{"compound": "rhombohedral BiFeO3", "space_group": "R3c", "system": "+1.2% biaxial strain in the (0001) plane", "method": "WC", "computed E_gap [eV]": 0.80}
{"compound": "AlLa3O6", "space_group": "P3m1", "method": "HSE06@PBE", "computed E_gap [eV]": 3.81}